Simulation summary

Mg3ZnSnSiO8 (R3m) | r2SCAN | crystallographic density D_x 4.691 g/cm^3 | mean nearest-neighbour (NN) spacing 1.868 Å | unit cell dimension a 5.933 Å | lattice parameter c 14.39 Å | average nearest-neighbor distance around Mg (CN = 6) 2.088 Å | average nearest-neighbor distance around Zn (CN = 6) 2.109 Å
Ge2ScBi3Se4Te4 (Pmm2) | PBE | crystallographic density D_x 6.250 g/cm^3 | mean nearest-neighbour (NN) spacing 2.835 Å | unit cell dimension a 5.941 Å | unit-cell edge length b 6.039 Å | lattice parameter c 12.17 Å | average nearest-neighbor distance around Sc (CN = 6) 2.933 Å
FePtNi6 (Fm-3m) | PBEsol | crystallographic density D_x 11.18 g/cm^3 | mean nearest-neighbour (NN) spacing 2.511 Å | unit cell dimension a 7.102 Å | average nearest-neighbor distance around Pt (CN = 12) 2.511 Å | average nearest-neighbor distance around Fe (CN = 12) 2.511 Å
Pb2SnGeCl8 (Pm) | PBE | crystallographic density D_x 4.058 g/cm^3 | mean nearest-neighbour (NN) spacing 2.695 Å | unit cell dimension a 7.957 Å | unit-cell edge length b 4.290 Å | β angle of the conventional unit cell 90.00 ° | average nearest-neighbor distance around Sn (CN = 7) 3.087 Å
SnC2Si9 (Cm) | r2SCAN | crystallographic density D_x 3.257 g/cm^3 | mean nearest-neighbour (NN) spacing 2.102 Å | unit cell dimension a 15.83 Å | unit-cell edge length b 3.411 Å | lattice parameter c 7.977 Å | β angle of the conventional unit cell 110.6 °
Cs2SnCl2I4 (I4/mmm) | PBEsol | crystallographic density D_x 4.468 g/cm^3 | mean nearest-neighbour (NN) spacing 2.977 Å | unit cell dimension a 8.039 Å | lattice parameter c 11.08 Å | mean nearest-neighbour distance of Cl 2.482 Å
CuHf2 (C2/m) | PBEsol | crystallographic density D_x 12.76 g/cm^3 | mean nearest-neighbour (NN) spacing 2.610 Å | unit cell dimension a 10.43 Å | unit-cell edge length b 3.181 Å | lattice parameter c 7.958 Å | β angle of the conventional unit cell 124.0 °
CdHg3Br8 (Pmm2) | PBE+D3(BJ) | crystallographic density D_x 5.641 g/cm^3 | mean nearest-neighbour (NN) spacing 2.655 Å | unit cell dimension a 4.182 Å | unit-cell edge length b 8.359 Å | lattice parameter c 11.40 Å | average nearest-neighbor distance around Br (CN = 2) 2.658 Å